Compound & Symmetry & Case & Method & Remark & Result \\
\hline
TaN & Fm-3m & randomly placed Al atoms on Ta sites, 12.0 per 100 lattice sites, or 24% of the Ta sites & LDA on PBEsol geometries & the perfect host distorts too & N(E$_F$) 0.26 states/(eV atom) \\
amorphous In-Zn-O with In:Zn = 5:1 & - & In atom (bonded to 6 O at 2.13 to 2.32 Å) (the higher in coupling of 2 such), defect-free, melt-quenched sample 1 & LAK on r2SCAN geometries & such values missed their lab check, which had only other elements; a learned potential made the glass & ¹¹⁵In quadrupolar coupling constant C_Q -148 MHz \\
the reaction CCCC* → 2 C2* on Mo(321) & - & - & rev-vdW-DF2 & not checked against measurements & reaction energy relative to isolated adsorbed species, without coadsorbate interactions -1.00 eV \\
gas-phase reaction MgCpCl → MgCp + Cl & - & - & a collision-limit estimate on ωB97M-V//PBE0-D3(BJ) & not checked against measurements & log10 of an upper bound on the high-pressure rate constant in s⁻¹ at 200 °C -36.8; log10 of an upper bound on the high-pressure rate constant in s⁻¹ at 300 °C -27.5; log10 of an upper bound on the high-pressure rate constant in s⁻¹ at 400 °C -20.9 \\
bare Ge(100), with buckled dimers (p(2×2)) & - & surface Ge atom (bonded to 3 Ge, and to F of the adsorbate; 0.5 Å below the adsorbate-free surface's top heavy atom; one of 2 alike) beside reacted F2 (split into 2 × F (on Ge)), coverage 0.78 per nm² & r2SCAN on r2SCAN+rVV10 geometries & other products may be lower & Q$_{Bader}$ of Ge (ground state) 0.65 e; final-state Bader charge of Ge, including the core-hole charge 0.43 e; spread of initial-state Ge 3d5/2 binding-energy shifts over like sites (maximum minus minimum) 0.17 eV \\
Ti(NH$_2$)F$_2$ adsorbed on the N/Ti-terminated TiN(100) surface & - & - & optB88-vdW//rev-vdW-DF2 & the same calculation in rev-vdW-DF2 missed its lab check & E$_f$ (vs. Ti(s), HF(g), NH$_3$(g), H$_2$(g)) -5.42 eV \\
hydroxylated α-Al$_2$O$_3$(0001) surface with 15.3 bridging OH groups per nm² & - & O atom (in C3H8AlO2; bonded to C and Al; accepting an H bond from O) of the adsorbed product of the step O-AlMe(OiPr)* + H2O → O-Al(OH)(OiPr)* + CH4 (earlier: AlMe2(OiPr) monomer binds at O-H and loses Me as CH4), coverage 0.73 × 10¹⁴ cm⁻² & r2SCAN+rVV10 & the product may have lower forms & bond distance R(O–C) 1.40 Å; bond distance R(O–Al) 1.81 Å; hydrogen-bond distance to the H of the donor O–H group 1.71 Å; height relative to the topmost heavy atom of the surface before adsorption 2.1 Å \\
low-density non-crystalline InGaZnO$_4$ (mass density 5.53 g/cm³) & - & In atom (neighbours O at 2.09, 2.10, 2.10, 2.12 and 2.15 Å; nearest metal Zn at 3.19 Å; 2.67 Å from the defect) at interstitial H (charge +1; as a hydroxyl; nearest metals Ga at 2.5 Å, In at 2.7 Å, In at 2.7 Å, In at 2.8 Å and Zn at 3.1 Å) & LAK on r2SCAN geometries & such values missed their lab check, which had only other elements; a learned potential made the glass & ¹¹⁵In quadrupolar coupling constant C_Q 271 MHz; electric field gradient asymmetry parameter 0.21 \\
amorphous-phase AlN & - & reaction Al-N + NH3 → Al-NH2 + H-N of one molecule with one Al-N bond, at one 1.86 Å bond picked for a low transition state, with the attacked Al bonded to 4 N, and the leaving N to 4 Al at angles of 86°, 107° and 162° to the bond, in the product & r2SCAN+rVV10 & a learned potential made the glass; other bonds change too; the attacked bond doesn't fully break & Al–N distance (attacked atom to leaving atom) 2.02 Å; Al(attacked)–N(molecule) distance 2.04 Å; N–H distance (N from the molecule, H the transferred atom) 2.10 Å; d(N_leaving–H_transferred) 1.04 Å \\
Mo at the (11-23)[1-100] symmetric tilt grain boundary in hcp Ru & - & one solute atom per 0.83 nm² & GGA-PBEsol & the same calculation in r2SCAN missed its lab check & minimum segregation energy over all sites, relative to a substitutional site in bulk Ru (negative if bound) -0.38 eV \\
IrF$_3$* on Si-terminated IrSi(011) (setting with b < a < c) & - & - & detailed balance with unit sticking on optB88-vdW//rev-vdW-DF2 & the same calculation in rev-vdW-DF2 missed its lab check on binding energies; some starts fell apart, so it may be short-lived & log10(k$_{des}$/s⁻¹) at 200 °C -34.6; log10(k$_{des}$/s⁻¹) at 300 °C -25.4; log10(k$_{des}$/s⁻¹) at 400 °C -19.0 \\
conversion of adsorbed CH$_2$NC(CH$_3$)NC and adsorbed oxygen into adsorbed CHNC(CH$_3$)NC and adsorbed OH on Ir(111) & - & - & r2SCAN+rVV10//rev-vdW-DF2 & the same calculation in rev-vdW-DF2 missed its lab check & transition-state energy relative to the separately adsorbed reactants 1.08 eV \\
a-SiO$_2$ (4.1 OH/nm²) & - & reaction O-H* + Ru(dmbd)(CO)3 → O-Ru(CO)3(dmbd·H)* (Ru(dmbd)(CO)3 = tricarbonyl(2,3-dimethylbutadiene)ruthenium) at a full inhibitor layer of acetic acid (bound by AcOH + OH* → C2H3O2* + H2O; 3.4 per nm²), 1.45 nm² surface unit cell, gas-phase pressure of 10 Pa & transition-state theory on rev-vdW-DF2//r2SCAN+rVV10 & not checked against measurements; one patch of a glass that a learned potential made; the slab has a lower form; with estimated vibrations & log10 of the net rate per site in s⁻¹ at 150 °C, ignoring competing reactions -26.5; log10 of the net rate per site in s⁻¹ at 250 °C, ignoring competing reactions -21.6; log10 of the net rate per site in s⁻¹ at 350 °C, ignoring competing reactions -18.2 \\
tetragonal (P42/nmc) Hf0.5Zr0.5O2 with Al on 12.5% of the cation sites, Si on 6.25% of the cation sites and compensating vacancies on 3.12% of the O sites & - & stress-free, one quasi-random Hf13Zr13Al4Si2O62 cell & r2SCAN+rVV10 & the tetragonal cell is distorted, and is tetragonal only on average & average effective coordination number of Si 4.0; d$_{mean}$(Si), bond length 1.656 Å; average effective coordination number of O 2.8; d$_{mean}$(O), bond length 2.018 Å \\
a-HfO$_2$ (6.7 OH/nm²) & - & surface Hf atom (bonded to 6 O, and to F of the adsorbate; 3.8 Å below the adsorbate-free surface's top heavy atom) beside intact adsorbed HfF4, coverage 0.84 × 10¹⁴ cm⁻² & PBEsol ΔSCF on r2SCAN+rVV10 geometries & its lab check passed, but had no case like this; one small patch, and a learned potential made the glass; less sure for a transition metal in a compound & Hf 4f7/2 relative binding energy (substrate line set to zero) -0.05 eV \\
amorphous InGaZnO_x (In/Ga/Zn molar ratio 2/1/1) & - & O vacancy (charge +1; the missing O was bonded to 1 In, 1 Ga and 1 Zn; nearest metals Ga at 1.6 Å, In at 2.3 Å, Zn at 2.6 Å, Ga at 3.4 Å and Zn at 3.5 Å) & HSE06 on r2SCAN geometries & not checked against measurements; a learned potential made the glass; this form is never the stable one in HSE06 & rms width of the whole ESR spectrum from In, Ga and H hyperfine coupling 79.8 mT; rms EPR linewidth ΔB$_{rms}$ (whole pattern, In, Ga and H hyperfine structure, top-contributing nucleus left out) 27.6 mT; spin participation number divided by the number of atoms in the cell (N ≈ 170) 0.032 \\
2H-MoS$_2$ & P6$_3$/mmc & Ag interstitial & r2SCAN+rVV10 with HSE06 band edges + a hydrogenic model with r2SCAN's band mass & a lower state may be missing; less sure for a partly filled d or f shell & trap level E$_t$ − E$_v$ (0/+) 1.39 eV; trap depth E$_c$ − E$_t$ (0/+) 0.09 eV \\
amorphous Si4O5N2 & - & reaction Si-N + H2O → Si-OH + H-N of one molecule with one Si-N bond, at one 1.73 Å bond picked as typical, with the attacked Si bonded to 2 O and 2 N, and the leaving N to 3 Si at angles of 107° and 129° to the bond & rev-vdW-DF2 on r2SCAN+rVV10 geometries & barely checked against measurements; a learned potential made the glass; probably about 0.2 eV too low, to judge by coupled cluster on molecules; the attacked bond doesn't fully break & transition-state energy relative to the gas-phase molecule and pristine glass 1.31 eV \\
SiCl2CH3(ads) → SiClCH3(ads) + Cl(ads) on NiSi(111) with mixed Ni/Si termination & - & - & optB88-vdW//rev-vdW-DF2 & not checked against measurements & reaction energy relative to isolated adsorbed species, without coadsorbate interactions -0.47 eV \\
amorphous In-Ga-Zn oxide (In:Ga:Zn = 4:2:3) & - & H atom (of a hydroxyl; nearest O at 0.983 and 1.88 Å; its O has In at 2.14 Å (which has 6 O), In at 2.20 Å (6 O)) at interstitial H (charge -1; as a hydroxyl; nearest metals Zn at 2.5 Å, In at 2.5 Å, In at 2.5 Å, In at 2.7 Å and Zn at 2.9 Å) & r²SCAN & such values missed their lab check, which had only other elements; a learned potential made the glass; it may ionize in a larger cell; metals trap two of the electrons, and in HSE06 such forms are almost never as stable as charge +1 & electric quadrupole coupling constant C_Q of the ²H nucleus 0.237 MHz; electric field gradient asymmetry parameter 0.07 \\
H loss from adsorbed MoO$_2$(NH$_3$)Cl$_2$ to give MoO$_2$(NH$_2$)Cl$_2$* and H* on β-Mo$_2$N(001) with Mo/N termination & - & - & optB88-vdW//rev-vdW-DF2 & the same calculation in rev-vdW-DF2 missed its lab check; only an estimate, as no saddle converged & forward activation barrier from the adsorbed reactant 2.08 eV \\
ZnO & - & Zn-site P, q = +3, C3v & r²SCAN & further local modes may be missing & average P–O bond length over 4 bonds to the defect P 1.568 Å; total spin moment m$_{spin}$ 0 μB \\
otherwise H-terminated Si(110) & - & band of the Si-H stretch of SiH2 bonded to Cl and Ge (2 modes per cell) at the reacting site before the step SiH2Cl* → SiH* + HCl(g) (at two bonded surface atoms (Ge-SiH2Cl and Ge-H)), A$_{cell}$ = 1.3 nm² & GGA-PBEsol & not checked against measurements & IR intensity per cell with the field normal to the surface 3.2 km/mol \\
180°-twisted WS$_2$-on-MoS$_2$ bilayer with eclipsed cations and staggered anions (AbA CbC) & - & sites lettered from the bottom, anions in capitals, strained to a common lattice, doped by two symmetric gates, carriers at 300 K, atoms held fixed, steps are vacuum above minus below, each extrapolated to the plane midway between the outermost atoms & rev-vdW-DF2 with spin-orbit coupling & the same calculation in r2SCAN+rVV10 missed its lab check & ΔV at n$_e$ = 3×10¹³ cm⁻² 153.7 mV \\